Simulation summary

Compound & Space group & Case & Theory & Density of states N(E) averaged over approximately E_F ± 0.2 eV [states/eV per atom] & Spin polarisation of the electronic states near the Fermi level [%] & Maximum atom-resolved spin moment [μB] & ΔE vs. the undeformed cell [meV per atom] & Mean in-plane stress σ_∥ (positive = tensile) [GPa] \\
\hline
BaCu3O4 & Cmmm, orthorhombic & +2% equibiaxial strain in (010) & GGA-PBEsol & 0.335 & 0.27 & 0.202 & 5.383 & 2.842 \\